Compound; Theory; Remark; Result
one In atom on a free-standing trigonal-prismatic (1H) WSe2 monolayer lacking one Se atom in the upper face and the Se atom directly beneath it; RPBE on r2SCAN+rVV10 geometries; the same calculation in r2SCAN+rVV10 missed its lab check; lowest-energy-site energy with respect to an adatom on the pristine monolayer -1.01 eV
one bromine atom on suspended graphene containing a single carbon vacancy; r2SCAN+rVV10; r2SCAN+rVV10 missed the one such barrier measured; ETS for crossing the sheet vs an adatom on the pristine sheet 3.81 eV